| Compound | Symmetry | System | Method | V/N [A^3/atom] |
|---|---|---|---|---|
| ThHfPt₂ | Pnma | spin-unpolarized | DFT-r2SCAN | 21.5 |
| SmZn₄As₄ | P3̄m1 | - | DFT-r2SCAN | 21.7 |
| Th5Mn2Fe4Si6 | I4mm | - | DFT-r2SCAN | 18.8 |
| OsBe₄B | R3m | - | DFT-r2SCAN | 8.2 |